Relaxed structures from a DFT study of F on O's site next to Y on Al's site in Al2O3 (R-3c)

They can include metastable forms, forms that only their symmetry keeps from distorting, and reference structures, such as a clean host or a free molecule. Many lattices were held, and may come from another functional. Learned potentials proposed many of the starting structures, and made any amorphous part.

A supercell with the defect (75 Al, 1 F, 113 O and 1 Y atoms, net moment 1 μB), relaxed in HSE06:
190
Lattice="4.7596 10.9917 -4.3321 7.1393 -9.6178 -4.3321 -11.8989 -1.374 -4.3321" pbc="T T T"
Al -0.003 0.012 -11.072
Al -0.002 -2.728 -10.589
Al -2.385 1.376 -10.592
Al 2.375 1.377 -10.581
O 1.658 -2.76 -9.769
O -3.297 -0.022 -9.78
O -3.113 2.875 -9.779
O -0.924 4.121 -9.751
O -3.098 5.405 -9.785
O -3.106 -5.382 -9.74
O -0.962 -4.084 -9.74
O -3.127 -2.855 -9.74
O -0.732 -1.251 -9.748
O 4.037 -1.271 -9.737
O 1.45 0.022 -9.743
O 6.219 -0.027 -9.696
O -0.736 1.268 -9.749
O 4.016 1.251 -9.727
O 1.647 2.866 -9.747
Al -4.783 2.785 -8.963
Al -4.76 -5.497 -8.902
Al -0.068 -5.441 -8.873
Al -2.381 -1.371 -8.912
Al 7.147 -1.393 -8.887
Al 2.38 -1.34 -8.905
Al 4.751 2.742 -8.905
Al -0.006 2.75 -8.905
Al -2.395 6.867 -8.91
Al -4.746 -0.007 -8.453
Al -4.76 -8.239 -8.42
Al -2.403 -4.103 -8.422
Al 2.354 -4.079 -8.422
Al -0.001 0.001 -8.426
Al 4.768 -0.008 -8.403
Al 9.513 0.002 -8.404
Al -2.392 4.128 -8.44
Al 2.374 4.119 -8.423
Al -4.761 8.261 -8.43
O -6.331 2.779 -7.849
O -3.958 1.44 -7.684
O -4.056 4.101 -7.686
O -3.837 -9.61 -7.583
O -6.409 -8.353 -7.588
O -1.669 -8.355 -7.565
O -4.028 -6.757 -7.579
O 0.76 -6.792 -7.631
O -6.213 -5.498 -7.588
O -1.463 -5.491 -7.578
O 3.287 -5.521 -7.622
O -4.036 -4.236 -7.575
O 5.485 -4.24 -7.582
O -6.409 -2.643 -7.568
O -1.656 -2.636 -7.576
O 3.109 -2.631 -7.578
O 7.863 -2.641 -7.572
O -3.84 -1.382 -7.58
O 0.921 -1.365 -7.574
O 5.678 -1.387 -7.565
O 10.436 -1.36 -7.574
O -6.412 -0.143 -7.611
O -1.644 -0.126 -7.581
O 3.111 -0.113 -7.577
O 7.863 -0.12 -7.576
O 0.732 1.484 -7.591
O 5.485 1.484 -7.585
O 10.25 1.492 -7.582
O 3.299 2.744 -7.597
O 8.064 2.748 -7.592
O -1.452 2.751 -7.588
O 0.73 4.005 -7.581
O 5.484 4.009 -7.606
O -6.428 5.645 -7.611
O -1.654 5.6 -7.581
O 3.108 5.611 -7.604
O 0.926 6.836 -7.575
O -3.835 6.895 -7.593
O -1.651 8.108 -7.565
O -6.416 8.157 -7.596
O -4.034 9.733 -7.572
O 0.711 -4.22 -7.538
Al -7.192 1.397 -6.944
Al -7.143 -6.867 -6.751
Al -2.35 1.364 -6.751
Al 4.764 5.5 -6.783
Al -4.774 5.554 -6.769
Al -2.389 -6.862 -6.727
Al 2.398 -6.895 -6.733
Al -4.76 -2.753 -6.732
Al 4.758 -2.757 -6.734
Al -0.003 -2.736 -6.728
Al 9.515 -2.735 -6.737
Al 2.379 1.376 -6.749
Al 7.137 1.375 -6.748
Al -0.005 5.474 -6.731
Al -2.395 9.579 -6.699
Al -4.765 -5.505 -6.258
Al 4.774 -5.507 -6.257
Al -2.377 -1.39 -6.267
Al 2.384 -1.378 -6.26
Al 7.129 -1.374 -6.251
Al -0.001 2.732 -6.258
Al -9.506 2.767 -6.258
Al 4.753 2.76 -6.27
Al -2.378 6.853 -6.254
Al 2.374 6.865 -6.262
Al 7.144 6.889 -6.283
Al 2.361 -9.636 -6.173
Al 0.008 -5.486 -6.246
Al -7.127 -1.361 -6.245
Y -4.932 2.697 -6.123
O 6.415 2.632 -5.455
O 3.976 4.258 -5.493
O 6.204 5.53 -5.501
O 4.033 -9.746 -5.391
O 1.651 -8.13 -5.403
O 6.423 -8.132 -5.409
O -0.915 -6.872 -5.433
O 3.842 -6.873 -5.419
O -3.109 -5.61 -5.419
O 1.657 -5.616 -5.431
O 6.421 -5.606 -5.406
O -5.49 -4.03 -5.407
O -0.731 -4.012 -5.41
O 4.032 -4.018 -5.43
O -3.302 -2.764 -5.409
O 6.216 -2.753 -5.41
O -8.057 -2.735 -5.416
O 1.461 -2.743 -5.419
O -10.244 -1.478 -5.42
O -5.473 -1.522 -5.379
O -0.729 -1.5 -5.412
O 4.033 -1.49 -5.412
O -7.857 0.119 -5.397
O -3.104 0.076 -5.395
O 1.665 0.103 -5.415
O 6.406 0.107 -5.421
O -0.863 1.321 -5.425
O -10.423 1.385 -5.416
O 3.837 1.381 -5.419
O -7.814 2.648 -5.423
O -2.907 2.579 -5.359
O 1.646 2.629 -5.427
O -0.71 4.231 -5.41
O -5.638 4.508 -5.377
O -3.315 5.483 -5.426
O 1.453 5.499 -5.417
O -0.73 6.747 -5.407
O 4.023 6.787 -5.436
O 1.662 8.339 -5.394
O 6.415 8.372 -5.428
O 3.843 9.626 -5.414
F -5.613 1.04 -4.988
Al 4.769 -8.245 -4.57
Al -2.371 -4.13 -4.574
Al 2.381 -4.121 -4.59
Al -9.527 -0.003 -4.577
Al 0.02 -0.026 -4.574
Al 4.759 -0.007 -4.577
Al -2.356 4.122 -4.566
Al 2.364 4.124 -4.598
Al 4.765 8.269 -4.575
Al -4.607 -0.222 -4.404
Al 4.714 5.561 -4.175
Al 2.383 -6.868 -4.093
Al -4.772 -2.837 -4.079
Al -0.001 -2.75 -4.094
Al 4.765 -2.748 -4.089
Al -2.318 1.372 -4.07
Al 2.362 1.359 -4.114
Al 0.004 5.493 -4.087
Al -7.187 1.295 -4.019
O 3.113 -5.376 -3.276
O 0.924 -4.113 -3.281
O 3.111 -2.852 -3.261
O 0.737 -1.264 -3.253
O 3.061 2.864 -3.285
O 3.099 5.398 -3.26
O -1.649 -2.866 -3.245
O -4.009 -1.37 -3.179
O -1.445 -0.019 -3.237
O 3.303 0.01 -3.249
O -3.977 1.203 -3.197
O 0.734 1.259 -3.244
O -1.621 2.861 -3.21
O 0.925 4.129 -3.246
O -6.22 -0.066 -3.127
Al -2.35 -1.396 -2.369
Al 2.39 -1.367 -2.412
Al 0.023 2.752 -2.396
Al 0.007 0.006 -1.928
